Computed values

- step BH3* + F* → BH2* + HF* on Mo(110) with a preadsorbed F coverage of 10.7 nm⁻², slab area 1.12 × 10⁻¹⁴ cm² per cell: r²SCAN+rVV10//rev-vdW-DF2 (remark: not checked against measurements; the layer rearranges into a higher form than its reference, and a lower one may exist; an adsorbed state may be short-lived; the layer has a lower arrangement that the search missed) energy of reaction with all species adsorbed separately 0.88 eV
- gas-phase reaction IrI3 → IrI2 + I: CCSD(T)//PBE0-D3(BJ) (remark: not checked against measurements; a ground state's spin is unsure; spin-orbit coupling is treated only roughly; the program warned about an electronic state) bond dissociation energy at 298 K (as an enthalpy) 115.6 kJ/mol
- p(2×2) asymmetric-dimer structure of clean Ge(100), reaction SiH2Cl2 → SiH2Cl* + Cl*, 1.28 nm² of surface per supercell: HSE06-D3(BJ)//r²SCAN+rVV10 (remark: not checked against measurements) energy of the adsorbed products relative to the separated reactants -1.53 eV
- hydroxylated (001) surface of anatase TiO2 with 4.7 terminal OH groups per nm², Ti atom (in Cl3Ti; bonded to 3 Cl, and to 2 O of the surface) of the adsorbed product of the step O-H* + TiCl4 → O-TiCl3* + HCl, adsorbate coverage of 0.78 per nm²: HSE06 ΔSCF on r²SCAN+rVV10 geometries (remark: its lab check passed, but had no case like this; the real surface's full reconstruction is left out; the product may have lower forms; less sure, as electrons probably drifted into a level that the hole pulls down; less sure for a transition metal in a compound) E_B(Ti 2p3/2) − E_B(substrate Ti 2p3/2) -0.32 eV